{"formula": "HfMoZn₄", "sg": "F4̄3m", "xc": "PBEsol", "Drude plasma energy (mean over directions) [eV]": 2.441, "resistivity times mean free path, ρλ (mean over directions) [10⁻¹⁶ Ω m²]": 25.87, "Poisson's ratio (Hill average)": 0.254, "longitudinal speed of sound in a polycrystal [km/s]": 5.210, "transverse speed of sound in a polycrystal [km/s]": 2.994, "elastic Debye temperature [K]": 406.2}
{"formula": "Zr₂VAlN₂", "sg": "Imm2", "xc": "r²SCAN", "Drude plasma energy (mean over directions) [eV]": 3.171, "resistivity times mean free path, ρλ (mean over directions) [10⁻¹⁶ Ω m²]": 14.79}